Calculated properties

ordered W0.75Mo0.25O3 (space group Pmm2), -0.8% (001) biaxial strain by DFT-PBE → calculated smallest direct gap 0.368 eV
HfSi2CGe2 (space group P3m1) by DFT-PBEsol → calculated band gap 0.00 eV
ordered Hg0.25Zn0.75S (space group P3m1), +2.25% shear deformation between [1-100] and [11-20] by DFT-PBEsol → calculated smallest direct gap 0.698 eV
hcp copper by DFT-PBEsol → average electron speed at the Fermi level 9.981 10⁵ m/s
TiMn4Al8 (space group I4/mmm), +2.25% shear deformation between [110] and [001] by SevenNet-0 (machine-learned potential) → strain energy 0.916 meV atom⁻¹, stress in shear 0.894 GPa
ordered Si2.5Ge0.5N4 (space group Cc) by PBE+D3(BJ) → electron effective mass m* 0.57 mₑ
HoFe2Ni2Si2 (space group Pnnm) by DFT-PBE → atomic volume 13.5 Å3/atom
ordered Hf0.25Ti0.75O2 (space group Cmmm), +1% [100] uniaxial strain by PET-OMAD-S (machine-learned potential) → atomic volume 10.9 Å3/atom